Calculated properties

We ran DLPNO-CCSD(T)/CBS//B3LYP-D4 plus ωB97M-V/SMD solvation on the Si-O bond cleavage of Si(OH)3-OH by aqueous OH⁻ (2 further explicit waters, etchant at 1 mol/L, associative path) (remark: this method missed its lab check) and found that its maximum Gibbs energy rise from the reactants or any minimum to a later transition state at 25 °C is 48.2 kJ mol⁻¹ and its log10 of the pseudo-first-order Eyring rate constant per bond in s⁻¹ at 25 °C and 1 mol/L etchant is 4.3.

We ran ωB97M-V/C-PCM//B3LYP-D4 on the aqueous cleavage of the Ge-Ge bond of Ge(OH)-Ge at a corner of a ten-atom cage cut from germanium and capped with H, as on a (111) face (a cluster model of germanium) by HF (3 further explicit waters, etchant at 1 mol/L, an alternative to the lowest path found, direct path with no adduct) (remark: this method missed its lab check; rough, as a constrained structure stands in for a saddle; ωB97M-V's barriers for Ge and SiGe are far above those from measured etch rates) and found that its maximum Gibbs energy rise from the reactants or any minimum to a later transition state at 25 °C is 145.3 kJ mol⁻¹.

We ran LC-ωPBE-D3(BJ)/SMD//B3LYP-D4 on Si–O scission in Si(OH)3-OH by HF(aq) (4 further explicit waters, etchant at 1 mol/L, associative path) (remark: this method missed its lab check) and found that its maximum Gibbs energy rise from the reactants or any minimum to a later transition state at 25 °C is 63.4 kJ mol⁻¹ and its log10 of the pseudo-first-order Eyring rate constant per bond in s⁻¹ at 25 °C and 1 mol/L etchant is 1.7.

When H2O2-mediated Sc-N cleavage of cluster ScCl2(H2O)-NHSc(OH)2(H2O) (modelling ScN) in aqueous solution, O-O bond kept (3 further explicit waters, etchant at 1 mol/L, an alternative to the lowest path found, a path on which the metal first binds the new group) is calculated with LC-ωPBE-D3(BJ)/SMD//B3LYP-D4 (remark: this method missed its lab check; the metal has fewer neighbors than in many solids, so may react far more easily than its film; the metal may hold too few waters; ωB97M-V's barriers on metals are below measured ones; forms with a further bridge, which can be much lower, were left out), the maximum Gibbs energy rise from the reactants or any minimum to a later transition state at 25 °C is 60.1 kJ mol⁻¹.

We ran LC-ωPBE-D3(BJ)/SMD//B3LYP-D4 on the aqueous oxidation of the Si-P bond of SiH2(OH)-PH2 (a cluster model of phosphorus-doped silicon) by H2O2 with HF (3 further explicit waters, etchant at 1 mol/L, its parts already together, a second alternative to the lowest path found, multistep oxidation) (remark: this method missed its lab check) and found that its maximum Gibbs energy rise from the reactants or any minimum to a later transition state at 25 °C is 126.1 kJ mol⁻¹.

When the aqueous cleavage of the Sn-O bond of Sn(CH3)2(OH)-OSn(OH)2CH3 (a cluster model of a tin-oxo resist) by F⁻ (3 further explicit waters, etchant at 1 mol/L, a path on which the metal first binds the new group) is calculated with ωB97M-V/C-PCM//B3LYP-D4 (remark: this method missed its lab check; rough, as its top isn't a saddle; the metal has fewer neighbors than in many solids, so may react far more easily than its film; the metal may hold too few waters; ωB97M-V's barriers on metals are below measured ones; forms with a further bridge, which can be much lower, were left out), the maximum Gibbs energy rise from the reactants or any minimum to a later transition state at 25 °C is 36.1 kJ mol⁻¹ and the log10 of the pseudo-first-order Eyring rate constant per bond in s⁻¹ at 25 °C and 1 mol/L etchant is 6.5.

We ran ωB97M-V/SMD//B3LYP-D4 on HF-induced splitting of Sn(OH)F2-OSn(OH)3 (SnO2 model cluster) at its Sn–O bond under aqueous conditions (3 further explicit waters, etchant at 1 mol/L, a path on which the metal first binds the new group) (remark: this method missed its lab check; the metal has fewer neighbors than in many solids, so may react far more easily than its film; the metal may hold too few waters; ωB97M-V's barriers on metals are below measured ones; forms with a further bridge, which can be much lower, were left out) and found that its maximum Gibbs energy rise from the reactants or any minimum to a later transition state at 25 °C is 63.4 kJ mol⁻¹ and its log10 of the pseudo-first-order Eyring rate constant per bond in s⁻¹ at 25 °C and 1 mol/L etchant is 1.7.

When HF-induced splitting of MoO2(OH)-OMoO2OH (MoO3 model cluster) at its Mo–O bond under aqueous conditions (3 further explicit waters, etchant at 1 mol/L, a path on which the metal first binds the new group) is calculated with DLPNO-CCSD(T)/CBS//B3LYP-D4 plus ωB97M-V/SMD solvation (remark: this method missed its lab check; the metal has fewer neighbors than in many solids, so may react far more easily than its film; the metal may hold too few waters; ωB97M-V's barriers on metals are below measured ones; forms with a further bridge, which can be much lower, were left out), the maximum Gibbs energy rise from the reactants or any minimum to a later transition state at 25 °C is 46.1 kJ mol⁻¹ and the log10 of the pseudo-first-order Eyring rate constant per bond in s⁻¹ at 25 °C and 1 mol/L etchant is 4.7.

When the aqueous oxidation of the Si-As bond of SiF3-AsH2 (a cluster model of arsenic-doped silicon) by HO2⁻ (3 further explicit waters, etchant at 1 mol/L, multistep oxidation) is calculated with LC-ωPBE-D3(BJ)/SMD//B3LYP-D4 (remark: this method missed its lab check), the maximum Gibbs energy rise from the reactants or any minimum to a later transition state at 25 °C is 65.8 kJ mol⁻¹ and the log10 of the pseudo-first-order Eyring rate constant per bond in s⁻¹ at 25 °C and 1 mol/L etchant is 1.3.

When HF-induced splitting of Si(GeH3)(OH)2-GeH3 (SiGe model cluster) at its Si–Ge bond under aqueous conditions (2 further explicit waters, etchant at 1 mol/L, associative path) is calculated with LC-ωPBE-D3(BJ)/SMD//B3LYP-D4 (remark: this method missed its lab check; ωB97M-V's barriers for Ge and SiGe are far above those from measured etch rates), the maximum Gibbs energy rise from the reactants or any minimum to a later transition state at 25 °C is 86.8 kJ mol⁻¹ and the log10 of the pseudo-first-order Eyring rate constant per bond in s⁻¹ at 25 °C and 1 mol/L etchant is -2.4.

When the NH3-induced splitting of the Si–N bond in a water-solvated silicon nitride cluster (Si(OH)3-NH2) (3 further explicit waters, etchant at 1 mol/L, associative path) is calculated with DLPNO-CCSD(T)/CBS//B3LYP-D4 plus ωB97M-V/SMD solvation (remark: this method missed its lab check; ωB97M-V's Si-N barriers are far below those from measured etch rates), the maximum Gibbs energy rise from the reactants or any minimum to a later transition state at 25 °C is 55.5 kJ mol⁻¹ and the log10 of the pseudo-first-order Eyring rate constant per bond in s⁻¹ at 25 °C and 1 mol/L etchant is 3.1.

When the aqueous cleavage of the Si-O bond of Si(OH)2F-OH by two HF (3 further explicit waters, etchant at 1 mol/L, its parts already together, associative path) is calculated with PBE0-D3(BJ)/SMD//B3LYP-D4 (remark: this method missed its lab check), the maximum Gibbs energy rise from the reactants or any minimum to a later transition state at 25 °C is 46.5 kJ mol⁻¹ and the log10 of the pseudo-first-order Eyring rate constant per bond in s⁻¹ at 25 °C and 1 mol/L preassociated etchant is 4.6.